Simulation summary

monoclinic hafnium dioxide, carbon-on-oxygen substitution, O site type: 3 × Hf at mean 2.08 Å, spin polarization 0 μB at q = +4 and 1 μB at q = +3, metastable minimum used for q = +4 by HSE06 hybrid DFT (remark: it has rearranged away from the named sites; such values missed their lab check) => emission FWHM at 0 K for electron capture in charge state +4 0.55 eV